First-principles data

- baddeleyite-type hafnia, In$_{Hf}$-Nb$_{Hf}$ complex, charge -1, spin 1/2, about C1 symmetry, nucleus: Hf with 7 O at 2.05 to 2.25 Å, 3.3 Å from the atom with the most spin: PBEsol on HSE06 geometries (remark: hardly checked against measurements for such a metal; the isotropic part lacks core polarization) isotropic ¹⁷⁷Hf hyperfine coupling a 11.1 MHz, axial ¹⁷⁷Hf hyperfine coupling b (A∥ = a + 2b) 0.27 MHz
- ordered Hf$_{0.5}$Zr$_{0.5}$O$_{2}$ (Pc, monoclinic), Al$_{Hf}$-W$_{Hf}$ complex, polar orthorhombic phase, Hf and Zr in alternate (001) planes, charge 0, spin 1/2, about C1 symmetry, nucleus: Hf with 7 O at 2.03 to 2.26 Å, 3.79 Å from the atom with the most spin: DD-PBE0 on HSE06 geometries (remark: hardly checked against measurements for such a metal; the isotropic part lacks core polarization) isotropic ¹⁷⁷Hf hyperfine coupling a 3.33 MHz, axial ¹⁷⁷Hf hyperfine coupling b (A∥ = a + 2b) 0.35 MHz